{"compound": "α-cristobalite SiO2(101) with 4.9 OCH3 per nm²", "system": "reaction OMe* + RuO4 → RuO4(OMe)* (bound by one of its O in the place of that OMe), 1.63 nm² cell", "method": "r2SCAN+rVV10", "remark": "not checked against measurements", "ΔE_rxn (separated reactants → adsorbed products) [eV]": 0.53}
{"compound": "bare TiN(100)", "system": "reaction [C6H12S]H* + RuO4 → [C6H12S]ORuO2(OH)* at a full inhibitor layer of hexanethiol (bound by HexSH → C6H13S* + ½ H2; 5.6 per nm²), 1.78 nm² cell", "method": "optB88-vdW//r2SCAN+rVV10", "remark": "not checked against measurements", "ΔE_rxn (separated reactants → adsorbed products) [eV]": -1.19}
{"compound": "a-HfO2 slab with 6.7 surface OH per nm²", "system": "reaction O-H* + Hf(NMe2)4 → O-Hf(NMe2)3* + HNMe2 (Hf(NMe2)4 = tetrakis(dimethylamido)hafnium) at a full inhibitor layer of (dimethylamino)dimethyl(3,3,3-trifluoropropyl)silane (bound by SiMe2(C2H4CF3)(NMe2) + H* → SiC5H10F3* + C2H7N; 1.7 per nm²), cell footprint 1.19 nm²", "method": "HSE06-D3(BJ)//r2SCAN+rVV10", "remark": "not checked against measurements; a surface atom is drawn up, over an unknown barrier; one patch of a glass that a learned potential made", "ΔE_rxn (separated reactants → adsorbed products) [eV]": -0.58, "ΔE, separated reactants → separated products [eV]": -0.33}
{"compound": "clean W(110) surface", "system": "reaction HfCl4 → HfCl3* + Cl* at a full inhibitor layer of aniline (bound by aniline → C6H6N* + ½ H2; 2.7 per nm²), cell footprint 1.48 nm²", "method": "rev-vdW-DF2//r2SCAN+rVV10", "remark": "not checked against measurements", "ΔE_rxn (separated reactants → adsorbed products) [eV]": -0.97}